First-principles data

formula  symmetry  case  functional  remark  result  lab value
ScTe4  P4/mcc  (101) surface, 9.7 Å film  r²SCAN+SOC  doubtful: it includes the strain energy of another functional's geometry  surface energy γ 0.2 J/m^2  -
tetragonal Ca3La4(101)  I4/mmm, #139  t_film = 3.7 Å  MACE-MPA-0 (machine-learned potential)  doubtful: the cells may differ in a second way, such as a distortion that only some of them made, so their differences needn't come from the stated change  surface energy γ 0.6 J/m^2  -
rhombohedral Zr6ON3  R3, #146  -  GGA-PBEsol  -  average volume per atom 14 Å³ per atom  -
hexagonal SrRh6Sn3As  P-6m2, #187  -  HSE12s  -  electronic DOS in a window of about ±0.4 eV centered on the Fermi energy 0.349 states/eV per atom  -
hexagonal CsSnSb(11-20)  P6_3mc, #186  t_film = 9.0 Å  SCAN+rVV10  doubtful: it includes the strain energy of another functional's geometry  surface energy γ 0.4 J/m^2  -
monoclinic La6NSe3S2  C2/m, #12  -  PET-OMAD-S (machine-learned potential)  without LO-TO splitting  ω_max(Γ) 246 cm^-1  -
monoclinic HfW3C4(010)  C2/m, #12  t_film = 4.7 Å  HSE  -  E_vac − E_F 4.4 eV  -
rhombohedral Co4Pd(10-11)  R-3m, #166  t_film = 4.4 Å  GGA-PBEsol  -  electronic DOS in a window of about ±0.2 eV centered on the Fermi energy 1.079 states/eV per atom; spin polarization P close to the Fermi level -71.20 %; max. atomic spin moment m_s 1.954 Bohr magnetons  -
RuAsS  P21  -  LC-ωPBE  -  calculated band gap 6.5 eV  RuAsS (arsenopyrite type, P21/c): optical gap 1.2 eV (298 K, approximate, diffuse reflectance)
hexagonal CaLaPd4Ga2  P-6m2, #187  -  r²SCAN  -  unit-cell parameter a 4.389 Å; lattice parameter c 9.573 Å; mass per unit volume 7.737 g/cm3; mean NN distance 2.713 Å; closest atom–atom distance 2.603 Å  -
L12 TiIr3  Pm-3m  Cu substituting for Ir, 1 in 24  r²SCAN  -  electronic DOS in a window of about ±0.4 eV centered on the Fermi energy 0.673 states/eV per atom  -
monoclinic lanthanum titanium trioxide(001)  C2/m, #12  t_film = 17.5 Å  LDA  doubtful: it includes the strain energy of another functional's geometry  surface energy γ 1.6 J/m^2  -
hexagonal Ni5Ge3  P6_3/mcm, #193  substitutional Sb on the Ge site, on 1 of 12 sublattice sites  r²SCAN  -  ΔE_sub 1.0 eV  -
cubic ZrPdNiSn(110)  F-43m, #216  t_film = 6.8 Å  GGA-PBEsol  -  electronic DOS in a window of about ±0.2 eV centered on the Fermi energy 0.821 states/eV per atom  -
trigonal SrSn2Se3(10-10)  P-3m1, #164  t_film = 14.8 Å  GGA-PBEsol  -  surface energy γ 0.5 J/m^2  -
Ba2HgO2Br2  C2/m  (010) surface, 4.2 Å film  GGA-PBEsol  -  EA 2.4 eV  -